Simulation summary

Ba2SeTe in P4/mmm, (110) face, 6.8 Å thin film by PBEsol -> valence band maximum below the vacuum level 4.35 eV
zirconium nickel germanide (ZrNiGe2) in P4/nmm by r2SCAN -> unit-cell parameter a 3.802 angstrom, unit-cell edge length c 8.945 angstrom
titanium iron nitride (Ti5FeN6) in C2/m, (010) face, 8.9 Å thin film by HSE06 (remark: not the ground state) -> net magnetization 0.29 Bohr magnetons per atom
Ni2PSiY in I4mm, (100) face, 5.8 Å thin film by vdW-DF-cx -> DOS within ~0.2 eV of EF 0.603 states/eV per atom
cesium lithium cadmium oxide (CsLiCdO2) in P-1, (010) face, 11.2 Å thin film by BLYP+D3(BJ) -> valence band maximum below the vacuum level 3.25 eV
intermetallic Mg4Y3Cu2 in C2/m, (001) face, 7.6 Å thin film by PBEsol -> electron work function 3.24 eV
europium aluminum germanide (EuAl2Ge2) in P-3m1, (11-20) face, 8.4 Å thin film by PBEsol -> average nearest-neighbour interatomic distance 2.609 angstrom, extent of the slab's atomic coordinates along the surface normal 6.667 angstrom, minimum nearest-neighbour distance 2.487 angstrom
Cm3CdO4 in Pm-3m by LDA+U+SOC (remark: not the ground state; doubtful) -> DOS within ~0.4 eV of EF 0.329 states/eV per atom
intermetallic MgPt2Ga in Fmmm by PBEsol -> bulk modulus B0 173 GPa
MgIn2 in I4/mmm, neutral In vacancy, 27-atom cell by PBEsol -> DOS within ~0.4 eV of EF 0.427 states/eV per atom
InGa5Te3Se3 in Cm, sheet, 1 layer by r2SCAN+D3(BJ)+SOC (remark: doubtful: it includes the strain energy of another functional's geometry) -> formation enthalpy -0.45 eV per atom
intermetallic Mg4Au3Cu in R-3m by r2SCAN -> formation enthalpy -0.48 eV per atom
FSeZn in C2, (100) face, 6.8 Å thin film by HSEsol -> theoretical band-gap energy 2.21 eV
Cr3Si-type Nb3Rh, Mo replacing Rh (MoRh), 1 of 8 replaced by r2SCAN+rVV10 -> DOS within ~0.4 eV of EF 0.781 states/eV per atom
CsIn3 in F222, Sn substituting for In (6-fold site), 1 in 18 by HSE06 -> theoretical energy gap between occupied and unoccupied states 0.000 eV
intermetallic Cu4Al in I4/m by PBEsol -> atomic volume 11.8 Å^3/atom
intermetallic Ti2Ag in I4/mmm, Y replacing Ag (YAg), 1 of 9 replaced by HSE06 -> DOS within ~0.4 eV of EF 0.582 states/eV per atom
Mo4SSeTe6 in P1, Sc replacing Mo (ScMo) (site 2 of 4), 1 of 16 replaced by r2SCAN -> total spin moment per cell 1 Bohr magnetons, largest single-site spin moment (m_max) 0.328 Bohr magnetons
NaBaHgBi in F-43m, (110) surface, 11.3 Å film by r2SCAN+SOC -> valence band maximum below the vacuum level 3.08 eV
Ge3Si5 in P2/m, P substituting for Si (site 3 of 5), 1 in 20 by SevenNet-0 (machine-learned potential) -> substitutional energy -0.07 eV
silver iron oxide (AgFeO2), thin (001)-oriented layer, film thickness ~10 Å, plane indexed on the ordered lattice, Na replacing the outermost Ag atoms by HSE06 (remark: doubtful: the run may have ended in a false, metastable or unconverged electronic or spin state) -> theoretical band-gap energy 2.16 eV
Mg3Sc4Hf in P4/mmm, (110) surface, 11.4 Å film by PBEsol -> DOS within ~0.2 eV of EF 1.430 states/eV per atom
scandium cadmium indium oxide (Sc3Cd2InO8) in Cm, neutral O vacancy (VO) (site 8 of 8), pure-element reservoirs, 28-atom supercell by SevenNet-l3i5 (machine-learned potential) -> defect formation energy 2.81 eV
Mg4SnSiO8 in P3m1, neutral O vacancy (site 3 of 4), 42-atom cell by HSE06 -> greatest distance moved by any host atom 0.108 angstrom